Calculated properties

GaN, pair made of gallium-site manganese and gallium-site calcium (Mn_{Ga}–Ca_{Ga}), q = +1, S = 1, approx. Cs point group by DD-PBE0 on HSE06 geometries -> net spin on all the Ca atoms 0.00 electrons, net spin on all the Ga atoms 0.10 electrons, net spin on all the Mn atoms 2.01 electrons, net spin on all the N atoms -0.11 electrons